formula & symmetry & system & method & remark & principal ¹⁷O hyperfine value (smallest in size) [MHz] & principal ¹⁷O hyperfine value (middle in size) [MHz] & principal ¹⁷O hyperfine value (largest in size) [MHz] & core-polarization part of the isotropic ¹⁷O hyperfine coupling [MHz] \\
\hline
rutile SnO2 & P42/mnm & N on O's site next to a vacancy of O, charge +2, spin 1/2, about C2v symmetry, nucleus: O with 3 Sn at 2.04 to 2.07 Å, 3.45 Å from the atom with the most spin, mean of 2 alike & HSE & - & 0.92 & 1.02 & -1.22 & 0.36 \\
alpha-quartz SiO2 & P3221 & vacancy of O next to a vacancy of O, charge +1, spin 1/2, about C1 symmetry, nucleus: O with 2 Si at 1.61 to 1.64 Å, 1.64 Å from the atom with the most spin, the higher in isotropic coupling's size of 2 such & HSE & this charge is never the stable one & -46.2 & -47.8 & -69.2 & 4.77 \\
β-Ga2O3 & C2/m & Cr on Ga's site, charge +2, spin 1/2, on the Ga site with 4 O at a mean 1.84 Å, about Cs symmetry, nucleus: O with 1 Cr at 1.67 Å and 2 Ga at 2.14 to 2.15 Å, 1.67 Å from the atom with the most spin & HSE & - & 8.34 & 9.04 & -22.8 & -0.67 \\
theta-aluminum oxide & C2/m & $\mathrm{V_{O}}$, charge +1, spin 1/2, on the O site with 3 Al at a mean 1.83 Å, about Cs symmetry, nucleus: O with 3 Al at 1.76 to 1.89 Å, 3.45 Å from the atom with the most spin, mean of 2 alike & HSE & this charge is never the stable one & -7.89 & -7.93 & -14.2 & 1.39 \\
monoclinic hafnia & P2$_1$/c & $\mathrm{Ta_{i}}$, charge -2, spin 1/2, about C1 symmetry, nucleus: O with 4 Hf at 2.16 to 2.25 Å, 3.06 Å from the atom with the most spin & HSE & this charge is never the stable one & -44.8 & -44.9 & -69.7 & 5.96 \\
IGZO & P2/m & $\mathrm{Li_{Zn}}$–$\mathrm{H_{i}}$, Ga and Zn ordered in rows, charge +1, spin 1/2, about C1 symmetry, nucleus: O with 2 Ga at 1.97 to 1.98 Å and 1 Li at 2.01 Å, with the most spin & HSE & - & 68.0 & 70.0 & -295 & 104 \\
hafnon (hafnium orthosilicate) & - & $\mathrm{V_{O}}$–$\mathrm{H_{i}}$, charge 0, spin 1/2, about Cs symmetry, nucleus: O with 1 Si at 1.62 Å and 2 Hf at 2.10 to 2.25 Å, 5.74 Å from the atom with the most spin & HSE & this charge is never the stable one & -19.6 & -19.9 & -22.6 & 0.10 \\
monoclinic ZrO2 & P21/c & Sb on Zr's site, charge 0, spin 1/2, about C1 symmetry, nucleus: O with 3 Zr at 2.16 to 2.28 Å and 1 Sb at 2.23 Å, 2.23 Å from the atom with the most spin & HSE & this charge is never the stable one & -34.4 & -34.6 & -77.5 & 11.5 \\